Within DD-PBE0 on HSE06 geometries, Au on Si's site next to interstitial H in diamond cubic Si (space group Fd-3m) (charge -1, spin 1/2, about C1 symmetry, nucleus: Si with 4 Si at 2.36 to 2.37 Å, 7.72 Å from the atom with the most spin) (remark: the isotropic part lacks core polarization) is found to have an isotropic part of the ²⁹Si hyperfine tensor of -24.3 MHz and an A_dip(²⁹Si) (A∥ = A_iso + 2A_dip) of -4.10 MHz.